First-principles data

When a lead substitutional on bismuth (site 1 of 2) in CaBi₂RuO₆ [R3, rhombohedral] (1 in 6) is calculated with HSE, the net spin magnetization integrated over the cell is 7 μ_B and the largest on-site spin moment is 1.992 μ_B.
We ran r²SCAN on a neutral copper antisite on the indium site in CuInAl₄O₈ [F4̄3m, cubic] (56-atom cell) and found that its net spin magnetization integrated over the cell is 2 μ_B and its largest on-site spin moment is 0.370 μ_B.
We ran HISS on a neutral Mn vacancy in Cs2NaMnH6 [P-3m1] (60-atom cell) and found that its net spin magnetization integrated over the cell is 13 μ_B and its largest on-site spin moment is 2.730 μ_B.
We ran B3PW91 on a neutral cadmium vacancy defect (6-fold site) in CdZnSiO₄ [Cm, monoclinic] (28-atom cell) (remark: doubtful) and found that its net spin magnetization integrated over the cell is 2 μ_B.
When a tungsten substitutional on ruthenium in Ba₂LaRuO₆ [R3̄, rhombohedral] (1 in 4) is calculated with TASK (remark: not the ground state), the net spin magnetization integrated over the cell is 8.001 μ_B and the largest on-site spin moment is 1.987 μ_B.
We ran PBEsol+D3 on a neutral Mg-on-Ge antisite in MgAl2GeN4 [Pm] (32-atom cell) and found that its net spin magnetization integrated over the cell is 2 μ_B and its largest on-site spin moment is 0.736 μ_B.
We ran GGA-PBEsol on an iron substitutional on manganese in KMnF₃ [I4/mcm, tetragonal] (1 in 8) and found that its net spin magnetization integrated over the cell is 1 μ_B and its largest on-site spin moment is 4.263 μ_B.
When a rhodium substitutional on selenium (site 1 of 2) in epsilon-InSe (1 in 16) is calculated with vdW-DF-C09 (remark: doubtful), the net spin magnetization integrated over the cell is 0.447 μ_B and the largest on-site spin moment is 0.042 μ_B.
When a neutral zirconium vacancy defect (site 1 of 2) in ordered Hf₀.₂₅Zr₀.₇₅O₂ [C222, orthorhombic] (36-atom cell) is calculated with r²SCAN, the net spin magnetization integrated over the cell is 4 μ_B and the largest on-site spin moment is 0.714 μ_B.
We ran HSE06+D3(BJ) on V substituting for Nb in 2H-NbS2 [P63/mmc] (1 in 8) (remark: doubtful) and found that its net spin magnetization integrated over the cell is 5.991 μ_B.
When a fluorine substitutional on oxygen (site 2 of 7) in BaCdP₂O₇ [P1̄, triclinic] (1 in 28) is calculated with BEEF-vdW, the net spin magnetization integrated over the cell is 1 μ_B and the largest on-site spin moment is 0.210 μ_B.
When neutral interstitial hydrogen in TlCdSbBr₆ [P312, trigonal] (27-atom cell) is calculated with GGA-PBEsol, the net spin magnetization integrated over the cell is 1 μ_B and the largest on-site spin moment is 0.428 μ_B.
When In substituting for Ca in rock-salt CaO [Fm-3m] (1 in 27) is calculated with BLYP, the net spin magnetization integrated over the cell is 0.999 μ_B and the largest on-site spin moment is 0.354 μ_B.
When a neutral In vacancy in HInO2 [P213] (64-atom cell) is calculated with r2SCAN+D4, the net spin magnetization integrated over the cell is 3 μ_B and the largest on-site spin moment is 0.723 μ_B.
We ran HISS on P substituting for S in RbEuS2 [R-3m] (1 in 14) and found that its net spin magnetization integrated over the cell is 41 μ_B and its largest on-site spin moment is 6.083 μ_B.
We ran vdW-DF-cx on a sodium substitutional on barium (site 2 of 4) in Ba₅CrN₅ [C2/m, monoclinic] (1 in 20) and found that its net spin magnetization integrated over the cell is 1 μ_B and its largest on-site spin moment is 0.086 μ_B.